DFT results

Mg3Cd2Zn2O7 (Cm), neutral Mg vacancy (site 1 of 3), 42-atom cell, from the pure elements; PBEsol; formation energy: 8.37 eV
InAl3As2Sb2 (R3m), neutral Sb-on-In antisite, 32-atom cell, from the pure elements; AM05 (remark: doubtful: it includes the strain energy of another functional's geometry); formation energy: 1.74 eV
Ru2Cl5I (Amm2), Xe_i^{0}, 32-atom cell, from the pure elements; HSE06 (remark: doubtful: it includes the strain energy of another functional's geometry); formation energy: 2.78 eV
potassium silver gold phosphide K4AgAuP2 (C2/m), Au_i^{0}, 32-atom cell, from the pure elements; PBEsol (remark: doubtful); formation energy: 1.39 eV
tantalum telluride TaTe3 (P2_1/m), V_Ta^{0} (site 1 of 2), 32-atom cell, Ta-rich; r²SCAN+D3(BJ); formation energy: 2.66 eV
Ca3Mg3In8 intermetallic (C2/m), V_Ca^{0} (17-fold site), 28-atom cell, from the pure elements; optB88-vdW (remark: doubtful: it includes the strain energy of another functional's geometry); formation energy: 1.93 eV
Sr2CaAl9 intermetallic (R-3m), V_Al^{0} (site 3 of 3), 48-atom cell, from the pure elements; BLYP (remark: doubtful: it includes the strain energy of another functional's geometry); formation energy: 0.53 eV
Cd4STe3 (R3m), V_Cd^{0} (site 3 of 4), 32-atom cell, from the pure elements; r2SCAN; formation energy: 3.23 eV
TiMoS2Se2 (Pm), Ti_Mo^{0} (next to 5 S and 1 Se), 24-atom cell, from the pure elements; LDA (remark: doubtful: it includes the strain energy of another functional's geometry); formation energy: -0.77 eV
HgZn7SeTe7 (Pm), neutral Te vacancy (site 2 of 7), 32-atom cell, from the pure elements; r2SCAN; formation energy: 3.26 eV
Ga3AlP2As2 (Amm2), neutral O interstitial, 32-atom cell, from the pure elements; r2SCAN; formation energy: -1.97 eV
Pt4S2Se3Te3 (Pm), V_Pt^{0} (site 2 of 4), 24-atom cell, from the pure elements; rMS-RPBEl (remark: doubtful: it includes the strain energy of another functional's geometry); formation energy: 1.87 eV